crystal; case; functional; forward activation barrier from the adsorbed reactant [eV]
the reaction BN(C(CH3)(NCH3))(CH3)* → Me-amd* + B* on Ru(0001); Me-amd: N,N'-dimethylacetamidinate; RPBE//rev-vdW-DF2; 1.38